crystal, symmetry, case, theory, phonon frequency below which 50% of the heat is carried for a grain size of 100 nm [cm^-1], phonon frequency below which 90% of the heat is carried for a grain size of 100 nm [cm^-1]
anti-bixbyite Mg₃As₂, -, evaluated at temperature T = 600 K, r2SCAN, 52, 118
Ba6PdSe5, C2/m, at 600 K, r2SCAN+rVV10, 48, 92
MnGa2TeO8, Cmmm, at 300 K, r2SCAN+U, 146, 333
Rb2NaMnF6, I4/mmm, at 300 K, r2SCAN+U, 59, 245
Cd₂Si₂As₃P, "C2, no. 5", evaluated at temperature T = 300 K, r2SCAN, 48, 146
Al₂SbP, "I4̄2d, no. 122", evaluated at temperature T = 600 K, r2SCAN+rVV10, 67, 174
SrCu₂GeS₄, "C2, no. 5", evaluated at temperature T = 300 K, r2SCAN, 40, 117
SrCr₂SnO₆, "R3, no. 146", evaluated at temperature T = 300 K, r2SCAN+U, 83, 223
MgRuO4, P2/c, at 300 K, r2SCAN, 107, 280
P, "P3̄m1, no. 164", evaluated at temperature T = 600 K, r2SCAN+rVV10, 135, 196
Ba2SiO4, P21/m, at 300 K, r2SCAN, 49, 252
MgV₂O₆, "C2/c, no. 15", evaluated at temperature T = 300 K, r2SCAN, 102, 703